Computed values

tetragonal tantalum silicide Ta4Si3 (I4/mmm); r2SCAN; unit-cell edge length a: 3.380 Å; unit cell dimension c: 19.52 Å; crystal density: 12.03 g/cm3; average nearest-neighbour interatomic distance: 2.714 Å; average distance from Ta to its 10 nearest neighbors: 2.784 Å
K2NiF4-type dicalcium silicate, Pd-on-Ca substitution (PdCa), 10% Pd; HSE06; unit-cell edge length a: 3.550 Å; unit cell dimension c: 11.73 Å; ⟨d_NN⟩ (dopant site, 9-fold coordination): 2.514 Å; relative change in volume per atom: -0.403 %
tetragonal Hf-Pd-Al compound HfPd5Al (P4/mmm), Pt-on-Pd substitution (PtPd) (12-fold site), 1 in 20; r2SCAN; unit-cell edge length a: 4.005 Å; unit cell dimension c: 6.943 Å; ⟨d_NN⟩ (dopant site, 12-fold coordination): 2.818 Å; relative change in volume per atom: 0.095 %
monoclinic VP2O7 (C2/c), Nb-on-vanadium substitution (Nb(V)), 1 in 4; PBEsol; unit-cell edge length a: 15.43 Å; b: 4.099 Å; unit cell dimension c: 9.719 Å; average nearest-neighbor distance at the doped site: 1.739 Å; relative change in volume per atom: 0.304 %
stannite Cu2HgGeS4 (I-42m), Si substituting for Hg, 1 in 4; r2SCAN; unit-cell edge length a: 5.513 Å; unit cell dimension c: 10.41 Å; ⟨d_NN⟩ (dopant site, 4-fold coordination): 2.153 Å; relative change in volume per atom: -0.602 %
tetragonal ordered In0.25Ga0.5Al0.25As (P-42m), Sn-on-In substitution (SnIn), 1 in 4; r2SCAN; unit-cell edge length a: 5.797 Å; unit cell dimension c: 5.805 Å; ⟨d_NN⟩ (dopant site, 4-fold coordination): 2.625 Å; relative change in volume per atom: 1.053 %
tetragonal iron aluminum germanide Fe4Al3Ge (P4/mmm), Pb-on-Al substitution (PbAl) (site 2 of 2), 1 in 12; PBEsol; unit-cell edge length a: 2.866 Å; unit cell dimension c: 11.46 Å; ⟨d_NN⟩ (dopant site, 8-fold coordination): 2.580 Å; relative change in volume per atom: 2.545 %
In2AsSb (P4/nmm); r2SCAN; unit-cell edge length a: 5.740 Å; unit cell dimension c: 6.528 Å; crystal density: 6.583 g/cm3; average nearest-neighbour interatomic distance: 2.799 Å; minimum nearest-neighbour distance: 2.645 Å
YSc4InN6 (P-3m1), P substituting for N (next to 3 Sc and 3 Y), 1 in 18; r2SCAN; unit-cell edge length a: 3.291 Å; unit cell dimension c: 16.01 Å; ⟨d_NN⟩ (dopant site, 6-fold coordination): 2.517 Å; relative change in volume per atom: 3.241 %
tetragonal Co-Pd-Ni compound Co2PdNi2 (I4/mmm); PBEsol; unit-cell edge length a: 2.534 Å; unit cell dimension c: 17.67 Å; crystal density: 10.00 g/cm3; average nearest-neighbour interatomic distance: 2.446 Å; minimum nearest-neighbour distance: 2.424 Å
D019 WIr3 (P6_3/mmc), Ge-on-W substitution (GeW), 1 in 6; r2SCAN; unit-cell edge length a: 5.514 Å; unit cell dimension c: 4.404 Å; ⟨d_NN⟩ (dopant site, 12-fold coordination): 2.757 Å; relative change in volume per atom: -0.186 %
Sc2MnC2 (C2/m); r2SCAN; unit-cell edge length a: 10.33 Å; b: 4.682 Å; unit cell dimension c: 6.231 Å; crystal density: 4.259 g/cm3; average nearest-neighbour interatomic distance: 1.989 Å; conventional unit cell angle β: 119.1 °
tetragonal V-Cr compound V7Cr (I4/mmm); r2SCAN; unit-cell edge length a: 4.186 Å; unit cell dimension c: 11.86 Å
hexagonal NaICl2 (P6_3/mmc); r2SCAN; unit-cell edge length a: 4.361 Å; unit cell dimension c: 15.59 Å
CsBr3 (Pnma), Se substituting for Br (4-fold site), 1 in 24; HSE06 (remark: doubtful); unit-cell edge length a: 10.21 Å; relative change in volume per atom: 0.925 %
tetragonal ordered Ge0.375Si0.625 (P-4m2); r2SCAN; unit-cell edge length a: 3.906 Å; unit cell dimension c: 11.02 Å
orthorhombic NbMo3S4Se4 (Pmm2); r2SCAN+D3(BJ); unit-cell edge length a: 3.280 Å; b: 12.55 Å; unit cell dimension c: 5.676 Å
monoclinic hafnium zirconium nitride Hf3Zr2N4 (C2/m), C-on-N substitution (CN) (next to 5 Hf and 1 Zr), 25% C; r2SCAN; unit-cell edge length a: 10.77 Å; b: 3.237 Å; unit cell dimension c: 7.930 Å; ⟨d_NN⟩ (dopant site, 6-fold coordination): 2.278 Å; relative change in volume per atom: 1.787 %
rhombohedral barium yttrium oxide Ba3Y4O9 (R3), Pb-on-Y substitution (PbY) (site 2 of 4), 1 in 8; PBEsol; unit-cell edge length a: 6.072 Å; unit cell dimension c: 25.36 Å; ⟨d_NN⟩ (dopant site, 6-fold coordination): 2.441 Å; relative change in volume per atom: 1.117 %
kesterite-type CZTS, Pb-on-Zn substitution (PbZn), 1 in 4; r2SCAN; unit-cell edge length a: 5.467 Å; unit cell dimension c: 11.04 Å; ⟨d_NN⟩ (dopant site, 4-fold coordination): 2.753 Å; relative change in volume per atom: 3.987 %
AlB2-type vanadium diboride (P6/mmm), Co-on-vanadium substitution (Co(V)), 1 in 8; PBEsol; unit-cell edge length a: 2.982 Å; unit cell dimension c: 2.984 Å; ⟨d_NN⟩ (dopant site, 12-fold coordination): 2.276 Å; relative change in volume per atom: -0.234 %
orthorhombic In4NP2As (Pmm2), C-on-N substitution (CN), 1 in 4; r2SCAN; unit-cell edge length a: 3.983 Å; b: 8.190 Å; unit cell dimension c: 5.746 Å; ⟨d_NN⟩ (dopant site, 4-fold coordination): 2.220 Å; relative change in volume per atom: 0.209 %
Ti4AlN3 (P63/mmc), P substituting for N (site 2 of 2), 4.17% P; r2SCAN; unit-cell edge length a: 3.001 Å; unit cell dimension c: 23.48 Å; ⟨d_NN⟩ (dopant site, 6-fold coordination): 2.243 Å; relative change in volume per atom: 1.702 %
rhombohedral yttrium platinum phosphide Y2Pt6P (R-3m); r2SCAN; unit-cell edge length a: 5.629 Å; unit cell dimension c: 17.13 Å; crystal density: 14.62 g/cm3; average nearest-neighbour interatomic distance: 2.490 Å; minimum nearest-neighbour distance: 2.366 Å